{"compound": "o-HfO2", "space_group": "Pca21, orthorhombic", "system": "point defect In_Hf, charge -2, spin 1/2, about C1 symmetry, nucleus: O with 3 Hf at 2.10 to 2.17 Å and 1 In at 2.26 Å, 2.26 Å from the atom with the most spin", "method": "DD-PBE0 on HSE06 geometries", "remark": "this charge is never the stable one; the electron may be partly the host's own", "Fermi contact hyperfine coupling a_iso of ¹⁷O [MHz]": -85.8, "electron–nuclear dipolar coupling constant T for ¹⁷O (A∥ = A_iso + 2T) [MHz]": -5.54, "electric quadrupole interaction constant eQV_zz/h of O-17 [MHz]": -0.97, "net spin within the atom's Voronoi cell [electrons]": 0.056}
{"compound": "alpha-Al2O3", "system": "point defect Ir_i, charge 0, spin 1/2, about C1 symmetry, nucleus: O with 3 Al at 1.84 to 1.88 Å and 1 Ir at 2.01 Å, 2.01 Å from the atom with the most spin", "method": "DD-PBE0 on HSE06 geometries", "remark": "this charge is never the stable one", "Fermi contact hyperfine coupling a_iso of ¹⁷O [MHz]": -28.0, "electron–nuclear dipolar coupling constant T for ¹⁷O (A∥ = A_iso + 2T) [MHz]": -10.7, "electric quadrupole interaction constant eQV_zz/h of O-17 [MHz]": -3.97, "net spin within the atom's Voronoi cell [electrons]": 0.055}
{"compound": "MgO", "system": "point defect Na_Mg, charge 0, spin 1/2, about Cs symmetry, nucleus: O with 5 Mg at 2.02 to 2.12 Å and 1 Na at 2.21 Å, 3.09 Å from the atom with the most spin, mean of 2 alike", "method": "PBEsol on HSE06 geometries", "remark": "HSE06, which gave the structure, may spread the hole too far; its structure isn't quite that of the measured centre", "Fermi contact hyperfine coupling a_iso of ¹⁷O [MHz]": -0.99, "electron–nuclear dipolar coupling constant T for ¹⁷O (A∥ = A_iso + 2T) [MHz]": -5.83, "electric quadrupole interaction constant eQV_zz/h of O-17 [MHz]": 1.47, "net spin within the atom's Voronoi cell [electrons]": 0.039}
{"compound": "monoclinic ZrO2", "space_group": "P21/c", "system": "Al on Zr's site next to Ta on Zr's site, charge +1, spin 1/2, about C1 symmetry, nucleus: O with 1 Al at 2.07 Å and 2 Zr at 2.31 to 2.36 Å, with the most spin", "method": "PBEsol on HSE06 geometries", "remark": "a lower, rearranged state exists", "Fermi contact hyperfine coupling a_iso of ¹⁷O [MHz]": -25.2, "electron–nuclear dipolar coupling constant T for ¹⁷O (A∥ = A_iso + 2T) [MHz]": -91.1, "electric quadrupole interaction constant eQV_zz/h of O-17 [MHz]": -9.22, "net spin within the atom's Voronoi cell [electrons]": 0.632}
{"compound": "rutile TiO2", "space_group": "P42/mnm", "system": "Ag on Ti's site, charge 0, spin 1/2, about D2h symmetry, nucleus: O with 3 Ti at 1.95 to 1.97 Å, 4.54 Å from the atom with the most spin, mean of 2 alike", "method": "r2SCAN on HSE06 geometries", "remark": "this charge is never the stable one; in a test radical the isotropic part was over 25% off the all-electron value", "Fermi contact hyperfine coupling a_iso of ¹⁷O [MHz]": -5.97, "electron–nuclear dipolar coupling constant T for ¹⁷O (A∥ = A_iso + 2T) [MHz]": -1.85}
{"compound": "ordered Hf0.5Zr0.5O2", "space_group": "Pc, monoclinic", "system": "point defect Rh_Hf, polar orthorhombic phase, Hf and Zr in alternate (001) planes, charge 0, spin 1/2, about C1 symmetry, nucleus: O with 1 Rh at 1.98 Å, 1 Zr at 2.21 Å and 1 Hf at 2.22 Å, 1.98 Å from the atom with the most spin", "method": "r2SCAN on HSE06 geometries", "remark": "in a test radical the isotropic part was over 25% off the all-electron value", "Fermi contact hyperfine coupling a_iso of ¹⁷O [MHz]": -15.8, "electron–nuclear dipolar coupling constant T for ¹⁷O (A∥ = A_iso + 2T) [MHz]": -19.1}